Compound  Space group  System  Functional  Remark  Result
MgZnO₂:Al (space group Pmc2₁) with Al substituting 6.25% of Zn, [Al_Zn] = 1.3×10²¹ cm⁻³  -  ordered alloy, periodically repeated neutral dopants, lattice constants fixed at the undoped r2SCAN values, no SOC  LAK on r2SCAN geometries  the same calculation in HSE06 missed its lab check  theoretical Δ(EC − EV) on doping for the host-like band edges -0.009 eV
non-crystalline In-Ga oxide of metal composition In:Ga = 1:5  -  O atom (bonded to 2 In and 2 Ga; 3.53 Å from the defect) at an O vacancy (charge +2; the missing O was bonded to 1 In and 2 Ga; nearest metals Ga at 1.9 Å, In at 2.2 Å, Ga at 2.3 Å, Ga at 3.2 Å and Ga at 3.3 Å)  LAK on r2SCAN geometries  such values missed their lab check; a learned potential made the glass  nuclear quadrupole coupling constant C_Q of ¹⁷O 3.13 MHz
ZrSiO4  I41/amd  La on Zr's site next to interstitial H, charge -1, spin 1/2, about C1 symmetry, nucleus: Si with 4 O at 1.59 to 1.68 Å, 3.94 Å from the atom with the most spin  r2SCAN on HSE06 geometries  this charge is never the stable one; the isotropic part lacks core polarization  isotropic hyperfine interaction with the ²⁹Si nucleus -5.62 MHz; b(²⁹Si) (A∥ = a + 2b) -0.41 MHz
fluorinated wurtzite ZnO(10-10), with 11.9 F per nm²  -  F atom (bonded to 2 Zn of the surface) of reacted XeF2 (split into FXe (on O) and F (on Zn)), coverage 0.75 per nm²  HSE06 ΔSCF on r2SCAN+rVV10 geometries  its lab check passed, but had no case like this; the surface is metastable, as it has a lower form; other products may be lower  F 1s binding energy (referenced to the vacuum level of the adsorbate-free surface, calibrated to one measured line) 690.78 eV
non-crystalline In-Ga oxide of metal composition In:Ga = 1:1  -  O atom (bonded to 1 In and 2 Ga; 1.90 Å from the defect) at interstitial H (charge +1; as a hydroxyl; nearest metals Ga at 2.4 Å, Ga at 2.5 Å, Ga at 2.5 Å, Ga at 2.6 Å and In at 3.2 Å)  r2SCAN meta-GGA  such values missed their lab check; a learned potential made the glass  nuclear quadrupole coupling constant C_Q of ¹⁷O 4.37 MHz; electric-field-gradient (EFG) asymmetry η 0.44
reaction Al(CH3)(Cp)* → Al(CH3)* + (Cp)* on Al/Cu-terminated η2-CuAl(001) (axes b < c < a)  -  -  harmonic transition-state theory on RPBE//rev-vdW-DF2  the saddle has no imaginary mode on a rigid slab  base-10 logarithm of the forward reaction rate constant in s⁻¹ at 200 °C 12.0; base-10 logarithm of the forward reaction rate constant in s⁻¹ at 300 °C 12.2; base-10 logarithm of the forward reaction rate constant in s⁻¹ at 400 °C 12.3; log10 of the reverse rate constant in s⁻¹ at 300 °C, per site at unit coverages 5.7
hydroxylated α-Al₂O₃(0001) with 15.3 bridging OH/nm²  -  reaction O-H* + SbCl3 → O-SbCl2* + HCl (first ligand exchange), in-plane supercell area 1.37 nm²  ωB97M-V//r2SCAN+rVV10  r2SCAN+rVV10 missed its lab check on barriers; a higher saddle may lie on the way  Ea from the adsorbed state 1.04 eV; transition-state energy relative to the separated reactants 0.09 eV; reverse activation energy from an intermediate 0.83 eV
the aqueous conversion of [Ti(NO3)(H2O)5]²⁺ (pentagonal bipyramidal, doublet, ligand bound by 2 O) to [Ti(NO3)(H2O)7]²⁺ (square antiprismatic, doublet, ligand bound by 1 O)  -  balanced by liquid water; ligand, in any protonation state: nitrate  ωB97M-V/SMD//B3LYP-D4 with 12 explicit outer waters and a learned potential's vibrations  not checked against measurements; unsure by about 10 kJ/mol  standard Gibbs energy change at 25 °C 33.0 kJ/mol
(001) facet of monoclinic-phase HfO₂, fluorinated to 7.6 bridging F per nm²  -  F atom (in C5HF6O2; bonded to C; F-C 1.32 Å; one of 2 alike) of reacted hexafluoroacetylacetone (enol) (split into C5HF6O2 (on Hf) and H (on O)), adsorption density 0.95 nm⁻²  HSE06 ΔSCF on r2SCAN+rVV10 geometries  its lab check passed, but had no case like this; one of several forms of this termination; the surface is metastable, as it has a lower form; other products may be lower  F 1s binding energy (referenced to the vacuum level of the adsorbate-free surface, calibrated to one measured line) 694.25 eV
monoclinic Ga₂O₃  -  Nb(Ga), charge +1, spin 1/2, on the Ga site with 6 O at a mean 2.00 Å, about Cs symmetry, nucleus: Ga with 4 O at 1.82 to 1.88 Å, 3.49 Å from the atom with the most spin, mean of 2 alike  PBEsol on HSE06 geometries  -  e²qQ/h for ⁶⁹Ga 18.4 MHz; Voronoi spin population of the atom 0.001 electrons
diffusion of aluminum in bulk copper  -  -  r2SCAN+rVV10  the same calculation in r2SCAN missed its lab check  migration energy of the Al–vacancy pair on Cu sites 0.79 eV
Al₂O₃ on the As-terminated In₀.₅Ga₀.₅As(001) surface  -  As atom (bonded to 1 H at 1.52 Å, 1 Ga at 2.50 Å and 1 In at 2.65 Å; bonded to the added H; 0.8 Å into the In0.5Ga0.5As from the interface) at a regular As-As bond with added 2 H (charge 0; 1.2 Å into the In0.5Ga0.5As from the interface) in a stack  HSE06 ΔSCF  atoms' shifts narrowly missed their lab check; one small model of the interface; the alloy is an ordered stand-in; atoms move off their sites  shift in the arsenic 3d core-electron binding energy from its mean inside the pristine In₀.₅Ga₀.₅As 0.34 eV
a single Mn adatom on bare MgO(100)  -  unreacted with the surface  DFT (PBEsol)  the same calculation in r2SCAN+rVV10 missed its lab check  atomic binding energy to the surface, referenced to the atom in vacuum (positive if bound) 1.05 eV
bare Ir(111) slab  -  Ti atom (bonded to 4 I, and to 4 Ir of the surface) of intact adsorbed TiI4, adsorption density 0.98 nm⁻²  r2SCAN on r2SCAN+rVV10 geometries  partly dissociated, with a bond stretched by over 18%; at best metastable, as a reacted form is lower  Q_Bader of Ti (ground state) 1.48 e; Bader charge of Ti with the core hole (hole charge included) 1.12 e; Bader electrons gained by the adsorbate upon core-hole creation (overestimates the charge transfer) 1.21
Cl-terminated Si₀.₅Ge₀.₅(100)-(2×1) surface with one Cl per dimer atom  -  etch step (*Ge)2(*SiCl)GeCl + Cl(g) → Ge-Cl-Si, with the radical bridging the two atoms whose bond has parted (Cl• breaking the Ge-Si dimer bond, from the Ge side), one Ge whose initial neighbour distances are Cl 2.16, Ge 2.44, Ge 2.45, Si 2.47 Å, in a 1.22 nm² cell  r2SCAN+rVV10  its electronic state is in doubt; one random arrangement of the alloy; other bonds change too; without the halogen atom's spin-orbit coupling  zero-point energy correction to the reaction energy, from separated reactants to product 0.03 eV
vacant N site near the boundary between non-crystalline Al₂O₃ and non-crystalline Si₃N₄  -  z = 4.1 Å into a-Si₃N₄ (z = 0 at interface 2), bonding neighbors: 2 Si  HSE06 hybrid DFT  one site in one model; this method missed its lab check  0/-1 CTL referenced to the VBM of amorphous Al₂O₃ 5.11 eV; separation between the amorphous Al₂O₃ conduction-band edge and the 0/-1 trap level, EC − Et 0.33 eV
gaseous GaCl(NEtMe)  -  name: chloro(ethylmethylamido)gallium  binary-encounter-Bethe (BEB) theory on G0W0 levels//ωB97X-D3(BJ)  not checked against measurements  total electron-impact ionization cross section at 70 eV 17.9 Å²; total electron-impact ionization cross section at 100 eV 17.4 Å²; total electron-impact ionization cross section at 200 eV 13.9 Å²; total electron-impact ionization cross section at 500 eV 8.33 Å²; total electron-impact ionization cross section at 1000 eV 5.14 Å²
4H-SiC  P63mc  Al on Si's site next to Ti on Si's site, 4H polytype, charge -1, on the Si site with 4 C at 1.89 to 1.90 Å and the Si site with 4 C at 1.88 to 1.89 Å, atom: Ti with 4 C at 1.97 to 2.02 Å, part of the defect  r2SCAN ΔSCF  such values missed their lab check, which had only other elements  Ti 2p BE shift referenced to the titanium-on-silicon defect with charge 0 -0.53 eV; initial-state Ti 2p binding-energy shift with respect to the Ti_Si defect with charge 0 -0.54 eV; final-state contribution to the Ti 2p core-level shift relative to Ti on the Si site in charge state 0 0.01 eV
O vacancy near the interface of SiO₂ with the polar basal-plane faces of 4H-SiC, model 3  -  5.2 Å from the C-face 4H-SiC (0001̄) interface (interface 2) into the amorphous SiO₂, bonded to 2 Si  r2SCAN meta-GGA  one site in one model; one charge is only metastable; the same calculation in HSE06 missed its lab check  ε(+1/0) − E_VBM, 4H-SiC -0.29 eV
SiMe3(NHSiMe3) adsorbed on hydroxylated hexagonal La2O3(0001), with 10.0 OH per nm²  -  undissociated, 0.83 molecules/nm²  ωB97M-V//r2SCAN+rVV10  not checked against measurements; one of several forms of this termination; the surface is metastable, as it has a lower form; a bond of the surface opens  E_ads (negative for stable adsorption) -1.03 eV
Hf1 O4 Si1  I4₁/amd  Sn(Hf), charge -1, spin 1/2, about D2d symmetry, nucleus: Sn with 8 O at 2.20 to 2.40 Å, part of the defect and with the most spin  DD-PBE0 on HSE06 geometries  this charge is never the stable one; the isotropic part lacks core polarization  ¹¹⁹Sn isotropic hyperfine parameter -33046 MHz; axial component b of the tin-119 hyperfine tensor (A∥ = A_iso + 2b) -7.47 MHz
gaseous PtMe3(NH2)  -  name: amidotrimethylplatinum  ωB97X-D3(BJ)  -  maximum C–Pt–N valence angle 141 °
bulk solid phase of SrF₂  Fm-3m  etch reaction SrF2(s) + HCOOH(g) → SrF(HCOO)(g) + HF(g)  r2SCAN+rVV10  -  total reaction energy per atom removed 4.22 eV
Pd substituted at the Ta position in non-crystalline Ru₃₇Ta₃₇N₂₆  -  arithmetic mean over sites  r2SCAN meta-GGA  not checked against measurements; a learned potential made the glass; some hops differ from the host atom's; only 1 site gave a value; sites were chosen for an easy hop of the host's atom  dopant–vacancy pair binding energy, adjacent Ta vacancy, positive if attractive -0.42 eV; Q − Q_self for the vacancy hop, with Ta as the self-diffusing atom (barrier difference less binding) -0.05 eV
the aqueous conversion of [Ce(C2O4)(OH)(H2O)5]⁺ (square antiprismatic, singlet, ligand bound by 2 carboxyl O) to [CeO(C2HO4)(H2O)4]⁺ (pentagonal bipyramidal, singlet, ligand bound by 2 carboxyl O, protonated at carboxyl O)  -  balanced by liquid water; ligand, in any protonation state: oxalate  ωB97M-V/SMD//B3LYP-D4 with no outer waters  not checked against measurements  standard Gibbs energy change at 25 °C 6.7 kJ/mol
Ga1 In1 O4 Zn1  P2/m  Oᵢ–Oᵢ pair, no cation disorder, net spin moment 0 μB in charge state +2 and 1 μB in charge state +1, charge state +2 being a metastable configuration  HISS  a lower electronic state was found; one charge is never the lowest (negative U); the pair isn't bound at some charges; such values missed their lab check  E(q = +2, Req of q = +1) − E(q = +2, Req of q = +2) 1.86 eV
O vacancy in the near-interface region of SiO₂ on strained Si₀.₅Ge₀.₅(001) (matched to Si)  -  2.0 Å into the amorphous SiO2 from interface 1, total charge 0, reaction: Si-Si + H2 → Si-H + H-Si  RPBE  one path at one site in one model; may include a change elsewhere in the stack; not checked against measurements  forward energy barrier 1.90 eV; reverse barrier 2.10 eV; reaction energy (negative = exothermic) -0.20 eV
luzonite-type Ga₃AlAs₄  -  Fe(Al), ordered alloy, chemical potentials referenced to the elemental phases  HSE06 hybrid DFT  a hybrid suits this metal reservoir poorly; not checked against measurements  formation energy (EF = Eg/2) 1.28 eV; thermodynamically stable charge state at EF = E_VBM + Eg/2 -1 e; formation energy in the 0 charge state with the Fermi level at the valence band maximum 1.63 eV; formation energy in the -1 charge state with the Fermi level at the valence band maximum 2.11 eV
Al(CH₃)₂Cl(a) → Al(CH₃)Cl(a) + CH₃(a) on Al-terminated Al₃Ti(110) with 8.6 adsorbed CH₃ per nm²  -  slab cell with a surface area of 1.4 nm²  RPBE//rev-vdW-DF2  the layer has a lower arrangement that the search missed; the surface itself rearranges; the layer rearranges into a lower form than its reference; the layer is metastable; no saddle, as the path falls straight to the products; a reactant or product has no intact minimum  maximum energy along the proposed reaction path, relative to the gas-phase reactant 2.93 eV
amorphous multicomponent oxide with In, Ga and Zn cations in a mole ratio of 1:2:1  -  O atom (bonded to 2 Ga and 1 Zn; 2.88 Å from the defect) at an O vacancy (charge 0; the missing O was bonded to 1 In and 2 Ga; nearest metals Ga at 1.6 Å, Ga at 1.6 Å, In at 2.9 Å, Ga at 3.1 Å and Zn at 3.1 Å)  r2SCAN meta-GGA  such values missed their lab check; a learned potential made the glass  nuclear quadrupole coupling constant C_Q of ¹⁷O -4.95 MHz; electric-field-gradient (EFG) asymmetry η 0.58
SiH₂I₂* scission to SiH₂I* + I* on Si-terminated PtSi (011) (axis convention b < a < c) precovered by 17.7 Pt nm⁻²  -  slab cell with a surface area of 1.58 nm²  harmonic transition-state theory on r2SCAN+rVV10//rev-vdW-DF2  the same calculation in rev-vdW-DF2 missed its lab check on clean surfaces' barriers; an adsorbed state may be short-lived; it may split as it lands; the saddle is mainly another motion than the bond's breaking; further bonds break past the saddle  base-10 logarithm of the forward reaction rate constant in s⁻¹ at 200 °C 10.9; base-10 logarithm of the forward reaction rate constant in s⁻¹ at 300 °C 11.1; base-10 logarithm of the forward reaction rate constant in s⁻¹ at 400 °C 11.3
diffusion of silicon in bulk ruthenium  -  -  r2SCAN meta-GGA  this method missed its lab check  migration energy of the Si–vacancy pair on Ru sites 1.79 eV